Calculated properties

We ran BLYP on BaLaPt₂Zn₂ [P-3m1] (remark: without LO-TO splitting) and found that its highest zone-center phonon frequency is 171 cm⁻¹. We ran rev-vdW-DF2 on ordered Sb₀.₅As₂.₅Ga₂ [R3m] (remark: doubtful: it includes the strain energy of another functional's geometry) and found that its formation energy is -0.11 eV per atom. When MgYPdCu [F-43m] is calculated with GGA-PBEsol, the elastic Debye temperature is 243.1 K. When Y₃Au₃Ag₃Al₂Ga [Imm2] (+3.6% [001] uniaxial strain, lateral dimensions fixed) is calculated with GGA-PBEsol, the computed band gap is 0.00 eV. We ran r²SCAN on KBiSSe [R3m] and found that its volume is 28.9 Å³ per atom. We ran optPBE-vdW on Hf2Nb2N3 [I4/mmm] and found that its density of states within about 0.2 eV of the Fermi level is 0.442 states/eV per atom. When MnRh₂Al₃ [P4/mmm] (+1.5% isotropic strain within the (001) plane) is calculated with optB88-vdW, the density of states within about 0.2 eV of the Fermi level is 0.406 states/eV per atom, the spin polarisation near the Fermi level is -7.50 % and the largest spin moment on one atom is 2.206 μB. We ran HSE on Ag₂SrI₄ [C2/m] and found that its mean electron effective mass is 0.29 electron masses. When CoPSe [Pmn2₁] is calculated with vdW-DF-cx, the volume is 15.1 Å³ per atom. When NaHf₂N₃ [P-3m1] is calculated with r²SCAN, the volume is 12.5 Å³ per atom. We ran r2SCAN+D3(BJ)+SOC on Cu2NbAs2 [P-3m1] and found that its formation energy is -0.16 eV per atom. When Zn₃Ta₂O₈ [Cmce] is calculated with PET-OMAD-S (machine-learned potential), the elastic Debye temperature is 388.0 K. We ran HSE on La₄CdNiO₄ [Cmmm] (remark: doubtful: the cell and its end members may not have kept one structure) and found that its energy of mixing from La2CdO2 and La2NiO2 in the I4/mmm structure is 20.06 meV/atom. We ran GGA-PBEsol on LiAu2ZnAl [P3m1] and found that its volume is 16.6 Å³ per atom. We ran GGA-PBEsol on Bi₂O₂S [Pnnm] (-0.5% uniaxial strain parallel to [001]) and found that its energy relative to the unstrained cell is 0.167 meV/atom and its uniaxial stress, positive in tension is -0.638 GPa. When Ca₃GaAsO₃ [P6₃/mmc] is calculated with r²SCAN, the lowest optical phonon at the zone centre (negative if imaginary) is -213.8 cm⁻¹.